Simulation summary

zinc blende CSi, substitutional Ru on the Si site | DD-RSH-CAM | zero-phonon line (ZPL) for electron capture at q = +1: 1.53 eV | d$_{FC}$ (electron capture, initial charge state +1): 0.24 eV | average phonon energy ⟨ħω⟩ for electron trapping at a defect of charge +1: 91 meV | Huang–Rhys factor (lower bound) for electron capture in the +1 charge state: 2.7 | classical activation energy for non-radiative electron capture by a centre of charge +1: 1.71 eV | peak emission energy E$_{em}$ for electron capture at charge +1 (if radiative): 1.29 eV
pair of neutral Ne and Lu atoms in vacuum, for the lowest-energy unrestricted determinant found | scalar-relativistic r²SCAN | number of excess majority-spin electrons at a distance of 0.25 Å: 1 | number of excess majority-spin electrons at a distance of 0.3 Å: 1 | number of excess majority-spin electrons at a distance of 0.35 Å: 1 | number of excess majority-spin electrons at a distance of 0.4 Å: 1 | number of excess majority-spin electrons at a distance of 0.45 Å: 1 | number of excess majority-spin electrons at a distance of 0.5 Å: 1
the reaction HCl* + O* → OH* + Cl* on Si-terminated IrSi(011) (axes b < a < c) | RPBE//rev-vdW-DF2 | E$_{act}$ vs. separately adsorbed reactants: 0.10 eV
non-crystalline In-Ga oxide of metal composition In:Ga = 1:5, O atom (bonded to 3 Ga; 2.92 Å from the defect) at interstitial H (charge -1; as H on metal; nearest metals Ga at 1.7 Å, In at 2.0 Å, Ga at 3.1 Å, Ga at 3.2 Å and Ga at 3.2 Å) | r2SCAN (remark: such values missed their lab check; a learned potential made the glass; usually not the lowest form at this charge; includes a lasting rearrangement of the glass) | ¹⁷O QCC (C_Q): 4.66 MHz | quadrupolar asymmetry: 0.73
amorphous Al2O3 with 7.2 OH per nm², MoO2Cl2 adsorbed on a full inhibitor layer of butyl(dimethylamino)dimethylsilane (bound by SiMe2(nBu)(NMe2) + H* → SiC6H15* + C2H7N; 2.7 per nm²), less one molecule per cell,, 1.11 nm² cell, gas at 10 Pa | transition-state theory on rev-vdW-DF2//r²SCAN+rVV10 (remark: not checked against measurements; one patch of a glass that a learned potential made; the reference layer relaxed to a lower form; the slab has a lower form; with estimated vibrations) | log10(equilibrium coverage) of the molecularly adsorbed species at 400 °C, as a fraction of sites and with reactions neglected: -8.7
beta-N$_4$Si$_3$ (P6$_3$/m), substitutional As on the N site, charge +1, spin 1/2, on the N site with 3 Si at a mean 1.73 Å, about C3h symmetry, nucleus: As with 3 Si at 2.18 Å, part of the defect and with the most spin | DD-PBE0 on HSE06 geometries (remark: this charge is never the stable one) | C$_Q$(⁷⁵As): 186 MHz | net unpaired spin inside the atomic Voronoi polyhedron: 0.611 electrons
pseudomorphic Au/Hf(0001) | r²SCAN+rVV10 (remark: this method missed its lab check on wetting; the slab's magnetism may be an artefact) | layer 1 addition energy per atom, relative to the equilibrium bulk metal (negative: wets): -0.98 eV | formation energy per atom of monolayer 2 relative to the unstrained bulk metal: 0.10 eV | formation energy per atom of monolayer 3 relative to the unstrained bulk metal: 0.24 eV | change in surface energy on adding the first monolayer, relative to the bulk metal: -1.79 J/m2 | energy released per atom on forming the first monolayer from free gas-phase atoms (positive if exothermic): 4.80 eV | energy of the substrate-capped first monolayer relative to the uncapped overlayer, per film atom: 0.63 eV
GaMe3 adsorbed on fluorinated bixbyite In2O3(111), with 10.1 F per nm², non-dissociative adsorption, θ = 0.56 nm⁻² | HSE06-D3//r²SCAN+rVV10 (remark: not checked against measurements; one of several forms of this termination; at best metastable, as a reacted form is lower in r2SCAN+rVV10; a bond of the surface opens) | adsorption energy, negative when adsorption is favourable: -1.18 eV
the gas-phase dissociative electron attachment e⁻ + ICN → CN + I⁻, parent molecule: cyanogen iodide | CCSD(T)//ωB97X-D3(BJ) (remark: not checked against measurements) | 0 K thermochemical threshold energy: 0.31 eV
freestanding ZrO$_2$ membrane with ($\bar{1}$11) faces and 3 cation layers, derived from the monoclinic P21/c polymorph, 4 H$_2$O(ads) per side per cell, cell area 44 Å² | HSE06 on r²SCAN+rVV10 geometries (remark: not checked against measurements; some molecules are loosely bound and turn easily; sensitive to the arrangement of H) | magnitude of the vacuum-level step across the film: 0.92 eV | change in ionization potential relative to the bare film (from the bulk VBM, averaged over both surfaces): -1.04 eV
clean tungsten (110) surface, reaction Hf(NEtMe)4 → C12H31HfN4* + H* (by C-H scission; Hf(NEtMe)4 = tetrakis(ethylmethylamido)hafnium), cell footprint 1.13 nm², gas pressure set to 10 Pa | transition-state theory on rev-vdW-DF2//r²SCAN+rVV10 (remark: this method missed its lab check on sticking probabilities; crowded by its periodic images) | E$_a$(from adsorbed state, 250 °C) in the Arrhenius rate law: 0.29 eV | log10 k$_{fwd}$ (k$_{fwd}$ in s⁻¹, adsorbed reactant) at 250 °C: 10.1 | log10(k$_{rev}$/s⁻¹) at 250 °C: 1.6 | log10 of the reactive sticking probability at 250 °C: 0.0
amorphous In-Ga-Zn-O (In:Ga:Zn = 2:1:1), nearest metal to an H on metal at an O vacancy holding one H (charge +1) | HSE06 on r²SCAN geometries (remark: such values missed their lab check, which had only other elements; a learned potential made the glass; some sites include a lasting rearrangement of the glass) | ¹¹⁵In NMR quadrupolar coupling magnitude abs(C_Q), averaged over 7 In sites: 261 MHz | smallest ¹¹⁵In NMR quadrupolar coupling magnitude C_Q among 7 sites where the atom in question is indium: 144 MHz | max. absolute ¹¹⁵In QCC (C_Q, 7 In sites): 425 MHz | standard deviation (1σ) of the magnitude of the ¹¹⁵In quadrupolar coupling constant C_Q over 7 In sites: 112 MHz
Ga$_2$O$_3$ (amorphous), O atom (bonded to 3 Ga at 1.80 to 2.08 Å), pristine structure from quench run 1 | r2SCAN (remark: such values missed their lab check; a learned potential made the glass) | ¹⁷O QCC (C_Q): -4.03 MHz | quadrupolar asymmetry: 0.76
monoclinic HfO2 (P21/c), interstitial Ti, charge -1, spin 1/2, about C1 symmetry, nucleus: O with 1 Ti at 2.15 Å and 4 Hf at 2.15 to 2.27 Å, 2.15 Å from the atom with the most spin | r²SCAN on HSE06 geometries | electric quadrupole interaction constant eQV_zz/h of O-17: 1.49 MHz | net unpaired spin inside the atomic Voronoi polyhedron: 0.004 electrons
OH- and H-passivated Si(100)-2×1 (one of each per dimer, OH lining one side of the row and H the other), Sn atom (in C6H19N3Sn; bonded to 3 N, and to Si of the surface) of reacted Sn(NMe2)4 (split into C6H19N3Sn (with H from the slab, on Si) and C2H6N (on Si)), surface coverage 0.85 nm⁻² | r²SCAN on r²SCAN+rVV10 geometries (remark: other products may be lower) | atoms-in-molecules (AIM) charge on Sn in the ground state: 1.48 e | net Bader charge of the core-ionized tin atom, core-hole charge included: 1.56 e | extra electrons in the adsorbate's Bader volumes with the core hole relative to the ground state (overestimate of charge transfer): 0.49
gas-phase reaction InH2(iBu) → InH3 + Me2C=CH2 | CCSD(T)//PBE0-D3(BJ) (remark: not checked against measurements) | molar enthalpy of reaction, Δ_rH_m, at 298 K: 86.5 kJ mol⁻¹